First-principles data

Within MACE-MPA-0 (machine-learned potential), trigonal Co9AuSn2 (space group P-3m1) is found to have a frequency of the lowest Γ-point optical mode (negative values denote imaginary frequencies) of 42.38 cm⁻¹. rhombohedral ordered Sc0.5In0.5N (space group R-3m) was studied in DFT (r2SCAN), where its frequency of the lowest Γ-point optical mode (negative values denote imaginary frequencies) equals 139.2 cm⁻¹. tetragonal Sc3ZrNi2 (space group P4/mmm) was studied in MACE-MPA-0 (machine-learned potential), where its frequency of the lowest Γ-point optical mode (negative values denote imaginary frequencies) equals 74.72 cm⁻¹. tetragonal CuIn3As2S2 (space group P-4m2) was studied in BEEF-vdW, where its frequency of the lowest Γ-point optical mode (negative values denote imaginary frequencies) equals 43.77 cm⁻¹. Within DFT-PBEsol, Mg4SeSTe2 (space group Aem2) is found to have a frequency of the lowest Γ-point optical mode (negative values denote imaginary frequencies) of 39.69 cm⁻¹. Within DFT-PBEsol, tetragonal CaGe2S3 (space group I4/mmm) is found to have a frequency of the lowest Γ-point optical mode (negative values denote imaginary frequencies) of -110.8 cm⁻¹. tetragonal TaW6Ti (space group P4/mmm) was studied in DFT-PBEsol, where its frequency of the lowest Γ-point optical mode (negative values denote imaginary frequencies) equals 128.1 cm⁻¹. tetragonal V4GaSi (space group P4/mmm) was studied in PET-MAD-S 1.6 (machine-learned potential), where its frequency of the lowest Γ-point optical mode (negative values denote imaginary frequencies) equals 147.3 cm⁻¹. Within DFT-PBEsol, monoclinic Cs2AuCuTe2 (space group C2/m) is found to have a frequency of the lowest Γ-point optical mode (negative values denote imaginary frequencies) of 14.09 cm⁻¹. tetragonal carbon diselenide (space group P42/mnm) (under 3 GPa) was studied in rVV10, where its frequency of the lowest Γ-point optical mode (negative values denote imaginary frequencies) equals 55.72 cm⁻¹. Within r2SCAN+D3(BJ), triclinic C4H12Br6O4Ta2 (space group P-1) (under 0.5 GPa) is found to have a frequency of the lowest Γ-point optical mode (negative values denote imaginary frequencies) of 31.09 cm⁻¹. orthorhombic magnesium metasilicate (space group Pbca) ([010], [001] shear strain component = +4.5%) was studied in DFT (r2SCAN), where its frequency of the lowest Γ-point optical mode (negative values denote imaginary frequencies) equals 81.64 cm⁻¹. Within rVV10, monoclinic C28H16N2 (space group C2/c) is found to have a frequency of the lowest Γ-point optical mode (negative values denote imaginary frequencies) of 31.59 cm⁻¹. ZnSnGePAs (space group P1) was studied in PET-MAD-S 1.6 (machine-learned potential), where its frequency of the lowest Γ-point optical mode (negative values denote imaginary frequencies) equals 64.24 cm⁻¹. Within MACE-MPA-0 (machine-learned potential), trigonal Cd6SSeTe4 (space group P-3m1) is found to have a frequency of the lowest Γ-point optical mode (negative values denote imaginary frequencies) of -68.94 cm⁻¹. Y5AsSe4 (space group Immm) was studied in MACE-MPA-0 (machine-learned potential), where its frequency of the lowest Γ-point optical mode (negative values denote imaginary frequencies) equals 44.09 cm⁻¹. Within DFT (LDA), rhombohedral CAtN (space group R3m) is found to have a frequency of the lowest Γ-point optical mode (negative values denote imaginary frequencies) of 173.7 cm⁻¹. tetragonal LaNiRuGe2 (space group I-4m2) was studied in MACE-MPA-0 (machine-learned potential), where its frequency of the lowest Γ-point optical mode (negative values denote imaginary frequencies) equals 78.25 cm⁻¹. Within MACE-MPA-0 (machine-learned potential), tetragonal Cs2GeCl3Br (space group I4mm) is found to have a frequency of the lowest Γ-point optical mode (negative values denote imaginary frequencies) of -121.4 cm⁻¹. tetragonal Sr2Au3ZnGa4 (space group P-4m2) was studied in PET-OMat-S (machine-learned potential), where its frequency of the lowest Γ-point optical mode (negative values denote imaginary frequencies) equals 17.27 cm⁻¹. rhombohedral CaNiSi2 (space group R-3m) was studied in DFT-PBEsol, where its frequency of the lowest Γ-point optical mode (negative values denote imaginary frequencies) equals 137.7 cm⁻¹. trigonal Ta4Hf5 (space group P-3m1) was studied in DFT (r2SCAN), where its frequency of the lowest Γ-point optical mode (negative values denote imaginary frequencies) equals 20.36 cm⁻¹. Within PET-OMat-S (machine-learned potential), MgLa2NbO6 (space group R-3) is found to have a frequency of the lowest Γ-point optical mode (negative values denote imaginary frequencies) of 51.94 cm⁻¹. Within DFT-PBEsol, LiSb3O4Cl2 (space group Amm2) is found to have a frequency of the lowest Γ-point optical mode (negative values denote imaginary frequencies) of 84.28 cm⁻¹, a mean clamped-ion dielectric constant of 5.817 and a mean long-wavelength refractive index of 2.412. monoclinic Sc3Cu2Si4 (space group C2/m) was studied in SevenNet-l3i5 (machine-learned potential), where its frequency of the lowest Γ-point optical mode (negative values denote imaginary frequencies) equals 78.17 cm⁻¹. NaCrTe2 (space group P-3m1) was studied in PET-OMat-S (machine-learned potential), where its frequency of the lowest Γ-point optical mode (negative values denote imaginary frequencies) equals 103.7 cm⁻¹. A two-dimensional (2D) nanosheet of tungsten disulfide (biaxially strained in plane by -0.5%) was studied in DFT (r2SCAN), where its frequency of the lowest Γ-point optical mode (negative values denote imaginary frequencies) equals 296.2 cm⁻¹. Within DFT (r2SCAN), TaZn3 (space group I4/mmm) is found to have a frequency of the lowest Γ-point optical mode (negative values denote imaginary frequencies) of 89.61 cm⁻¹. Within rev-vdW-DF2, montroydite (mercuric oxide) (-1.5% uniaxial deformation along [100]) is found to have a frequency of the lowest Γ-point optical mode (negative values denote imaginary frequencies) of 34.44 cm⁻¹. orthorhombic Co6RhNi (space group Pmm2) was studied in MACE-MPA-0 (machine-learned potential), where its frequency of the lowest Γ-point optical mode (negative values denote imaginary frequencies) equals 101.3 cm⁻¹. tetragonal TaRu4Al3 (space group P4/mmm) was studied in PET-OMAD-S (machine-learned potential), where its frequency of the lowest Γ-point optical mode (negative values denote imaginary frequencies) equals 129.6 cm⁻¹. orthorhombic ordered Zn0.5Cd0.5S0.75Se0.25 (space group Pmm2) was studied in MACE-MPA-0 (machine-learned potential), where its frequency of the lowest Γ-point optical mode (negative values denote imaginary frequencies) equals 50.44 cm⁻¹.